PBEsol+D3(BJ) run on ZnGeAsP [I2₁2₁2₁] finished: calculated band gap = 0.52 eV
PET-OMat-S (machine-learned potential) run on PdNiGeSi [Pmn2₁] finished: shear modulus (VRH average) = 49.09 GPa, polycrystalline Young's modulus (Hill) = 131.4 GPa
DFT-r2SCAN run on t-hafnium oxide (remark: doubtful: it includes the strain energy of another functional's geometry) finished: formation enthalpy = -3.88 eV/atom [experiment: HfO2 (monoclinic, P21/c): formation enthalpy = -1144.7 kJ/mol (298 K)]
PET-OMat-S (machine-learned potential) run on InGa₂N₃ [P6₃mc], Fe dopant on a Ga site (FeGa) (site 1 of 2), 1-in-12 replacement finished: ΔE_sub = 2.15 eV
rev-vdW-DF2 run on W₃MoSe₅Te₃ [P3m1], neutral Se monovacancy (VSe) (site 2 of 5), simulation box of 36 atoms finished: avg. 1NN radial relaxation around the defect (+ outward, − inward) = 0.023 Å, maximum displacement of a host atom from its unrelaxed position = 0.106 Å
PBE+D3(BJ) run on WMoS₃Se [P3m1], neutral Mo antisite on the W site (MoW), 24-atom supercell, referenced to the pure elements finished: formation energy = -0.29 eV
HSE06@PBE run on Mg₃Cd₃S₄Se₂ [Cm], neutral S monovacancy (VS) (site 4 of 4), simulation box of 36 atoms finished: calculated largest eigenvalue gap in the neighborhood of the Fermi level = 1.448 eV, calculated HOMO-LUMO energy gap ΔEHL = 1.448 eV
DFT-r2SCAN run on Zr3Si3N8 [R3], neutral N vacancy (next to 1 Si), 28-atom cell finished: net spin magnetization integrated over the cell = 1 μB, largest atomic spin magnetic moment = 0.242 μB
DFT-r2SCAN run on MnFe₂Co [P4mm], (110) slab, film 7.9 angstroms in thickness finished: density of states within about 0.2 eV of the Fermi energy = 0.852 states/eV per atom, spin polarisation of the electronic states near the Fermi level = -42.30 %, largest atomic spin magnetic moment = 3.536 μB
DFT-PBE run on Li₂AgBr₃ [C2/m] finished: a = 6.929 Å, cell parameter along the b axis = 11.99 Å, c = 6.921 Å, mass density = 4.434 g cm⁻³, average nearest-neighbor distance = 2.781 Å, lattice parameter β (conventional cell) = 109.6 deg
DFT-PBEsol run on YB₂C₂ [P4/mbm], (101) slab, film 10.2 angstroms in thickness finished: surface energy γ = 2.12 J/m^2
DFT-PBE run on BeCoNiGe [F4̄3m] (remark: doubtful: it includes the strain energy of another functional's geometry) finished: formation enthalpy = -0.27 eV/atom
HSE06@PBE run on YAl₂N₃ [Cmc2₁], (110) slab, film 10.0 angstroms in thickness finished: electron affinity χ = 1.49 eV
PBE+D3 run on Ga₄AlN₃P₂ [R3m] finished: density of states within about 0.4 eV of the Fermi energy = 0.053 states/eV per atom
DFT-r2SCAN run on MgZn₂Al₂Si₃N₈ [Pm] (remark: doubtful: it includes the strain energy of another functional's geometry) finished: mixing energy relative to Zn₃Al₂Si₃N₈ and Mg₃Al₂Si₃N₈ in the Pm structure = 0.090 meV atom⁻¹
PBEsol0 run on B₆N₃As₂P [P31m] (remark: doubtful: it includes the strain energy of another functional's geometry) finished: mixing energy relative to B₂NP and B₂NAs in the P3m1 structure = -1.247 meV atom⁻¹